Computed values

| Formula | System | Theory | Shortest bond from adsorbate C to surface Co [Å] |
|---|---|---|---|
| CO on the Co(0001) surface covered by one monolayer of H occupying fcc threefold hollows | adsorbed without dissociation, 1.19/nm² | vdW-DF2 | 2.00 |